DFT results

PBE0-D4//rev-vdW-DF2 gives solid Cr(C6H6)2 (molecular crystal, space group Pa-3, 4 formula units per primitive cell) (remark: the same calculation in rev-vdW-DF2 missed its lab check on differences between like compounds; melting and decomposition are ignored; this method overstates metal-organics' vapor pressures, on average over tenfold) a log₁₀(P_sat/Pa) at 25 °C of 0.1, a log₁₀(P_sat/Pa) at 75 °C of 2.0, a log₁₀(P_sat/Pa) at 125 °C of 3.5, a log₁₀(P_sat/Pa) at 175 °C of 4.6 and a sublimation temperature at 1 Torr vapor pressure of 351 K.

PBEsol (partly with r2SCAN force constants) + T-matrix and Boltzmann transport gives the point defect Co_Al in sapphire (aluminum(III) oxide) (charge state -1, 3 unpaired electrons, free-carrier scattering neglected, defect concentration 1 × 10²⁰ cm⁻³) (remark: the same calculation in r2SCAN missed its lab check on dopants that give free carriers; leaves out scattering by the defect's spin or reorientation) an average inverse relaxation time for phonon-defect scattering at 2 THz (mass term only) of 0.13 ns⁻¹, an average inverse relaxation time for phonon-defect scattering at 3 THz (mass term only) of 0.81 ns⁻¹, an average inverse relaxation time for phonon-defect scattering at 4 THz (mass term only) of 3.7 ns⁻¹, an average inverse relaxation time for phonon-defect scattering at 6 THz (mass term only) of 65 ns⁻¹, an average inverse relaxation time for phonon-defect scattering at 8 THz (mass term only) of 71 ns⁻¹ and an average inverse relaxation time for phonon-defect scattering at 12 THz (mass term only) of 32 ns⁻¹.

RPBE + transition-state theory with r2SCAN vibrations predicts that titanium disilicide in Cmcm (ideal stoichiometry) (remark: the same calculation in r2SCAN missed its lab check on diffusion in compounds; leaves out a mechanism that could be faster; a lower path may exist) has an Arrhenius activation energy of the b-axis net-transport diffusion coefficient (not the tracer one) of Si at 300 °C of 2.43 eV, a log₁₀(Db / cm² s⁻¹) for net Si transport at 100 °C (non-tracer) of -33.3, a log₁₀(Db / cm² s⁻¹) for net Si transport at 300 °C (non-tracer) of -21.9 and a log₁₀(Db / cm² s⁻¹) for net Si transport at 400 °C (non-tracer) of -18.7.

r²SCAN gives an O atom (neighbours Zn at 1.99 Å (which has 4 O), Zn at 2.01 Å (4 O), Zn at 2.11 Å (4 O), In at 2.18 Å (6 O)) in amorphous multicomponent oxide with In, Ga and Zn cations in a mole ratio of 1:1:4 (quenched sample no. 4, free of defects) (remark: not checked against measurements; a learned potential made the glass) an initial-state O 1s core-level binding energy shift relative to the O average in the defect-free film of 0.19 eV.

transition-state theory on ωB97M(2)//PBE0-D3(BJ) predicts that the gas-phase reaction AlI3 + H2S → AlI2(SH) + HI (remark: not checked against measurements; the saddle lies below the separated products; the barrier from the reactants' complex may be much higher) has a log10 k_eff (s⁻¹) per molecule at 100 Pa co-reactant pressure and 200 °C of 0.3, a log10 k_eff (s⁻¹) per molecule at 100 Pa co-reactant pressure and 300 °C of 0.8 and a log10 k_eff (s⁻¹) per molecule at 100 Pa co-reactant pressure and 400 °C of 1.2.

optB88-vdW//rev-vdW-DF2 predicts that iodine transfer to the surface (AlI3* → AlI2* + I*) on θ-CuAl2(001) with Al termination and an initial Cu adatom density of 21.9 nm⁻² (in-plane cell area 1.46 nm²) (remark: the same calculation in rev-vdW-DF2 missed its lab check on clean surfaces' barriers; the layer has a lower arrangement that the search missed; the surface itself rearranges; the layer rearranges into a lower form than its reference; the layer is metastable; no saddle was found on the path; a reactant or product has no intact minimum; further bonds break past the saddle) has an Ea,app along the proposed path (gas-phase reactant as reference) of -2.24 eV.

r2SCAN-D4//PBE0-D3(BJ) predicts that the gas-phase reaction Pt(C2H4)(CO)3 → Pt(CO)3 + C2H4 (remark: not checked against measurements) has a bond dissociation energy at 298 K (as an enthalpy) of 34.5 kJ mol⁻¹.

LAK ΔSCF on r2SCAN geometries gives the O atom (of those within 4 Å) whose 1s level changes most at an O vacancy holding one H (charge -1; with two electrons trapped on metals) in InGaZnO4 (amorphous, quench rate = 3 K/ps) (remark: not checked against measurements; a learned potential made the glass; without the cell's charged background, about 0.2 eV higher per unit of positive charge; some sites may ionize in a larger cell; some sites include a lasting rearrangement of the glass; most sites are probably less stable than at charge +1) an O 1s ⟨ΔEb⟩ over 19 sites (zero at the mean O binding energy of the film without defects) of -0.38 eV, an O 1s core-level binding energy shift relative to the O average in the defect-free film (minimum over 19 sites) of -1.19 eV and a XPS binding-energy shift of O 1s from the oxygen average in the defect-free film (highest value among 19 sites) of 0.41 eV.